Simulation summary

compound & space group & method & remark & E$_{mix}$ (ref. AuBiOS and AuBiOSe, both Cmme) [meV/atom] \\
\hline
Au4Bi4O4SeS3 & Imm2 & SG4 & doubtful: it includes the strain energy of another functional's geometry & 2.021 \\